First-principles data

InGaZnO4 quenched into the amorphous state at 3 K ps⁻¹, O atom (bonded to 1 In, 1 Ga and 1 Zn; to 2 In, 1 Ga and 1 Zn without the defect; 1.60 Å from the defect) at interstitial H (charge -1; as a hydroxyl; nearest metals Ga at 2.3 Å, Zn at 2.5 Å, Zn at 2.6 Å, In at 3.0 Å and Zn at 3.1 Å) | r2SCAN (remark: not checked against measurements; a learned potential made the glass; it may ionize in a larger cell; metals trap two of the electrons, and in HSE06 such forms are almost never as stable as charge +1; without the cell's charged background, about 0.2 eV higher per unit of positive charge; with the core hole its sign may differ) | O 1s BE shift (initial state only) vs. mean O BE of the defect-free film: -0.36 eV | ΔEB(O 1s, initial state) with respect to the same site in the defect-free cell: -0.67 eV